Simulation summary

| formula | symmetry | system | theory | remark | result |
|---|---|---|---|---|---|
| H interstitial in an amorphous In-Ga mixed oxide (In:Ga = 3:1 by moles of metal) | - | number of atoms: 180, sample index: 1 | HSE06 (relaxed in HSE06) + transition-state theory with r2SCAN prefactors | a learned potential made the glass; the activation energy is too high, to judge by measurements | log10 of the defect diffusion coefficient in cm²/s for charge state +1 at 100 °C -17.9; log10 of the defect diffusion coefficient in cm²/s for charge state +1 at 200 °C -14.4; log10 of the defect diffusion coefficient in cm²/s for charge state +1 at 300 °C -12.1; log10 of the defect diffusion coefficient in cm²/s for charge state +1 at 400 °C -10.5 |
| Re₂P | No. 62 | r²SCAN meta-GGA geometry, axes labelled c, a, b from longest to shortest | r2SCAN with spin–orbit coupling + Boltzmann transport with a constant mean free path | not checked against measurements | transverse Lorentz-force magnetoresistance Δρ/ρ (mean over three axes, B × MFP = 100 T nm) 1.4 %; transverse Lorentz-force magnetoresistance Δρ/ρ (mean over three axes, B × MFP = 1000 T nm) 31 %; longitudinal Lorentz-force magnetoresistance Δρ/ρ0 (three-axis mean, B × mean free path = 100 T nm) 0.29 %; longitudinal Lorentz-force magnetoresistance Δρ/ρ0 (three-axis mean, B × mean free path = 1000 T nm) 7.0 % |
| RuCp2 adsorbed on bare monoclinic ZrO2(-111) | - | undissociated, 0.75 molecules/nm² | HSE06-D3//r2SCAN+rVV10 | not checked against measurements | adsorption energy (negative if bound) -1.04 eV |
| a-HfO₂ (6.7 OH/nm²) | - | reaction O-H* + HfCp(NMe2)3 → O-Hf(C5H5)(NMe2)2* + HNMe2 (HfCp(NMe2)3 = (cyclopentadienyl)tris(dimethylamido)hafnium) at a full inhibitor layer of bis(dimethylamino)dimethylsilane (bound by SiMe2(NMe2)2 + H* → SiC4H12N* + C2H7N; 1.7 per nm²), less one molecule per cell,, 1.19 nm² slab cell, gas phase at 10 Pa | transition-state theory on ωB97M-V//r2SCAN+rVV10 | not checked against measurements; from a constrained structure, not a true saddle; one patch of a glass that a learned potential made; with estimated vibrations | activation energy for reaction out of the adsorbed state from the Arrhenius equation at 250 °C 0.45 eV; lg(k/s⁻¹) for the reaction starting from the adsorbed state, 250 °C 3.8; base-10 logarithm of the reverse rate coefficient in s⁻¹ at 250 °C 8.6; log10 of the reaction probability at 250 °C -1.2 |
| rutile MgF2 | P42/mnm | In on Mg's site | r2SCAN with HSE06 band edges | such peaks were too low in GaN; this method missed its lab check on levels | emission peak energy for radiative hole capture in charge state 0 4.73 eV |
| antiparallel bilayer of ZrSe2 with its upper layer shifted 5/12 of the cell's long diagonal from AbC CbA stacking | - | under a vertical pressure of 2 GPa, sites lettered from the bottom, anions in capitals, AbC AcB is at 1/3 | r2SCAN+rVV10 | not checked against measurements | relative enthalpy H_rel (reference: AbC AcB stacking) 14.15 meV per unit cell; interlayer distance between facing atomic planes 2.964 angstrom; electrostatic potential jump from the vacuum below to the vacuum above 54.9 mV |
| gas-phase reaction ZnMe2 + NH3 → ZnMe(NH2) + CH4 | - | - | ωB97M-V//PBE0-D3(BJ) | not checked against measurements | molar enthalpy of reaction, Δ_rH_m, at 298 K -35.7 kJ mol⁻¹; ΔGr at 298 K and 1 bar -36 kJ mol⁻¹; ΔGr at 500 K and 1 bar -37 kJ mol⁻¹; ΔGr at 700 K and 1 bar -37 kJ mol⁻¹ |
| an O vacancy in amorphous In-Ga-Zn oxide (In:Ga:Zn = 3:1:1) | - | 168-atom sample no. 6 | HSE06 + transition-state theory with r2SCAN prefactors | a learned potential made the glass; not checked against measurements | log10 of the defect diffusion coefficient in cm²/s for charge state +2 at 100 °C -23.4; log10 of the defect diffusion coefficient in cm²/s for charge state +2 at 200 °C -18.2; log10 of the defect diffusion coefficient in cm²/s for charge state +2 at 300 °C -14.9; log10 of the defect diffusion coefficient in cm²/s for charge state +2 at 400 °C -12.7 |
| gas-phase reaction SiH3(OiPr) → SiH3 + OiPr | - | - | a collision-limit estimate on PBE0-D3(BJ) | not checked against measurements | upper limit of log10 k∞ (k∞ in s⁻¹) at 200 °C -29.9; upper limit of log10 k∞ (k∞ in s⁻¹) at 300 °C -21.5; upper limit of log10 k∞ (k∞ in s⁻¹) at 400 °C -15.6 |
| gas-phase dissociative ionization e⁻ + PtMe2(cod) → PtMe2 + cod⁺ + 2 e⁻ | - | cod: 1,5-cyclooctadiene | B2GP-PLYP-D3(BJ)//ωB97X-D3(BJ) | not checked against measurements | thermochemical reaction threshold ΔE(0 K) 11.21 eV |
| gas-phase dissociation AlMe2(OEt) → AlMe2 + OEt | - | - | CCSD(T)//ωB97X-D3(BJ) | not checked against measurements; a structure keeps a stray imaginary mode | bond dissociation energy at 0 K 5.08 eV |
| the gas-phase ion-pair formation e⁻ + nBuOH → CH3CH2CH2CH2O⁺ (rearranged) + H⁻ + e⁻ | - | parent molecule: 1-butanol | B2GP-PLYP-D3(BJ)//ωB97X-D3(BJ) | not checked against measurements | thermochemical reaction threshold ΔE(0 K) 9.85 eV |
| amorphous InGaZnO₄ | - | In atom (bonded to 5 O; to 6 O without the defect; 2.87 Å from the defect) at an O vacancy (charge +2; the missing O was bonded to 3 In and 1 Ga; nearest metals In at 2.2 Å, Ga at 2.2 Å, In at 2.4 Å, In at 2.9 Å and Zn at 3.5 Å) | r²SCAN | not checked against measurements; a learned potential made the glass; without the cell's charged background, about 0.2 eV higher per unit of positive charge; with the core hole its sign may differ | initial-state In 1s core-level binding energy shift relative to the In average in the defect-free film 0.47 eV; initial-state indium 1s core-electron binding energy minus that of the same atom without the defect 0.12 eV |
| Ag | No. 225 | free-standing wire, 0.47 nm across and running along [111],, 7 atoms per unit cell | r²SCAN | not checked against measurements; magnetic here, unlike the bulk, perhaps spuriously | excess energy with respect to bulk at 0 K 1.149 eV/atom; energy relative to bulk, normalised to the nominal surface area (T = 0 K) 1.24 J m-2 |
| the gas-phase dissociative electron attachment e⁻ + SiH3I → SiH2I + H⁻ | - | - | CCSD(T)//ωB97X-D3(BJ) | not checked against measurements | thermochemical reaction threshold ΔE(0 K) 3.09 eV |
| MoO₂I₂ adsorbed on H-precovered Mo(110) with 10.7 H atoms per nm² | - | lateral cell area: 1.12 nm² | rev-vdW-DF2 | it may split as it lands | net adsorbate charge (Bader partitioning of the electron density) -1.94 e; adsorption-induced work function change -0.34 eV; wavenumber of the stiffest harmonic adsorbate mode 551 cm-1 |